DFT results

Task: estimate the DFT (PBEsol) result for chalcopyrite-type ZnSnSb<sub>2</sub> (external pressure of 1 GPa).
Answer: lowest optical phonon at the zone centre (negative if imaginary) 39.45 cm⁻¹

Task: estimate the DFT (PBEsol) result for H<sub>2</sub>CdGeO<sub>4</sub> (Pm).
Answer: lowest optical phonon at the zone centre (negative if imaginary) 115.5 cm⁻¹

Task: estimate the DFT (PBEsol) result for Sr<sub>4</sub>As<sub>2</sub>O (I4/mmm) (uniaxially strained by -1.5% along [110]).
Answer: lowest optical phonon at the zone centre (negative if imaginary) -35.70 cm⁻¹

Task: estimate the MACE-MPA-0 (machine-learned potential) result for Li<sub>4</sub>MoO<sub>4</sub> (I4/m).
Answer: lowest optical phonon at the zone centre (negative if imaginary) 154.5 cm⁻¹

Task: estimate the DFT (PBE) result for InGaAlP<sub>3</sub> (Cm) (external pressure of 4 GPa).
Answer: lowest optical phonon at the zone centre (negative if imaginary) 76.53 cm⁻¹, mean electronic relative permittivity 9.604 and long-wavelength refractive index (mean over directions) 3.099

Q: What does DFT (LDA) give for half-Heusler MgNiBi?
A: The lowest optical phonon at the zone centre (negative if imaginary) is 163.8 cm⁻¹.

Task: estimate the PBE+D3(BJ) result for ordered InTe<sub>0.125</sub>S<sub>0.125</sub>Se<sub>0.75</sub> (R3m) ((0001) in-plane biaxial strain of -3%, no out-of-plane cell relaxation).
Answer: lowest optical phonon at the zone centre (negative if imaginary) 38.45 cm⁻¹

Q: What does PET-OMat-S (machine-learned potential) give for Zr<sub>2</sub>TaMoC<sub>4</sub> (C2/m)?
A: The lowest optical phonon at the zone centre (negative if imaginary) is 115.8 cm⁻¹.